r2SCAN predicts that TaTi5Sb2 (P-4m2) (under uniaxial strain of +2% in the [001] direction, other dimensions fixed) has an energy difference ΔE with respect to the unstrained lattice of 4.611 meV per atom and a uniaxial stress (tension positive) of 4.332 GPa. PET-MAD-S 1.6 (machine-learned potential) gives Cs4Se2TeS3 (Cc) (P1 site ordering, fraction of unlike pairs = 62%) (remark: doubtful: a label or description may not fit the structure that was computed) a heat of formation of -0.98 eV per atom.